First-principles data

Q: What does LAK on r2SCAN geometries give for the 54 In atoms in amorphous In-Ga-O with In:Ga = 3:1 (defect-free quenched configuration #5) (remark: such values missed their lab check, which had only other elements; a learned potential made the glass)?
A: The mean absolute ¹¹⁵In quadrupolar coupling constant C_Q over all sites is 193 MHz, the mean absolute ¹¹⁵In quadrupolar coupling constant C_Q over the 16 sites coordinated by 5 O atoms is 211 MHz, the mean absolute ¹¹⁵In quadrupolar coupling constant C_Q over the 34 sites coordinated by 6 O atoms is 185 MHz and the mean absolute ¹¹⁵In quadrupolar coupling constant C_Q over the 3 sites coordinated by 7 O atoms is 147 MHz.